DFT results

[PET-MAD-S 1.6 (machine-learned potential)] clinoenstatite-type magnesium metagermanate, scandium-on-magnesium substitution (site 2 of 2), 1-in-8 replacement: energy of substitution = -1.4 eV
[PBEsol] W4Co8Ni3Pt [I4/mmm]: cell volume per atom = 12 Å³ per atom
[HSE06] SnCaBa [Pnma]: cell volume per atom = 38 Å³ per atom
[r²SCAN+rVV10] Al2CuPt2FeTi2 [P-4m2], lithium-on-copper substitution, 1-in-4 replacement: density of states N(E) averaged over approximately EF ± 0.4 eV = 0.454 states/eV per atom, electron spin polarization in an energy window around EF = 8.51 %, M_tot per cell = 7.024 Bohr magnetons, maximum spin magnetic moment on a single atom = 2.122 Bohr magnetons
[LDA] MnLi2Br4 [Cmmm], cadmium-on-lithium substitution, 1-in-8 replacement: maximum spin magnetic moment on a single atom = 4.573 Bohr magnetons
[r2SCAN] V16ON [Cmmm]: cell volume per atom = 12 Å³ per atom
[HSE06] Ta2Zn3O8 [C2/c], phosphorus-on-oxygen substitution (site 4 of 4), 1-in-16 replacement: lattice parameter a = 9.116 angstrom, b = 8.564 angstrom, c-axis lattice parameter = 9.638 angstrom, average distance from the dopant site to its 3 nearest neighbors = 2.322 angstrom, relative change in mean atomic volume = 5.197 %
[HSE06] Zn2YbAs2(11-20) surface [P-3m1], 8.3 Å slab (remark: doubtful: it includes the strain energy of another functional's geometry): surface energy γ = 0.7 J m⁻²
[r²SCAN+D3(BJ)] Pt2TaS2Se4 [Cm], two-dimensional crystal, layer count 1: average nearest-neighbor distance ⟨dNN⟩ = 2.451 angstrom, vertical distance between the top and bottom atoms = 3.309 angstrom, lattice parameter a = 3.565 angstrom, b = 18.16 angstrom
[WC] CuTa2Sb3 [P-4m2]: density of states N(E) averaged over approximately EF ± 0.4 eV = 0.529 states/eV per atom
[r2SCAN] hexagonal C40 titanium disilicide: enthalpy of formation = -0.5 eV per atom; vs experiment: TiSi2 (Fddd): formation enthalpy -42.9 kcal/mol (298 K)
[PBEsol] B2 GaRh(110) surface [Pm-3m], 6.4 Å slab: surface energy γ = 1.5 J m⁻²
[rev-vdW-DF2] GeAs2Te4 [R-3m], Tl substituting for Ge, 1 in 4: computed energy gap between occupied and unoccupied states = 0.000 eV
[HSE06] Ga2In3Sc3N8 [P2/m], neutral scandium vacancy (site 2 of 2), 32-atom simulation cell: computed energy gap between occupied and unoccupied states = 0.000 eV, M_tot per cell = 3 Bohr magnetons, maximum spin magnetic moment on a single atom = 0.328 Bohr magnetons
[PBEsol] BaSr2InO [P4/mmm], neutral Sr vacancy, 30-atom cell: density of states N(E) averaged over approximately EF ± 0.4 eV = 0.693 states/eV per atom
[HSE06] In2SbBi [I-42d], (110) surface, 7.0 Å film (remark: doubtful: it includes the strain energy of another functional's geometry): surface energy γ = 0.4 J m⁻²